Computed values

CsCoS₂ in C2/c | DFT-r2SCAN | D_calc 3.67 g/cm^3 | energy above the convex hull of competing phases -2 meV atom⁻¹ | cohesive energy 3.69 eV atom⁻¹ | N(E_F) 0.25 per eV per atom
KBiClF7 in C2/m | DFT-r2SCAN | D_calc 3.73 g/cm^3 | energy above the convex hull of competing phases 25 meV atom⁻¹ | cohesive energy 3.04 eV atom⁻¹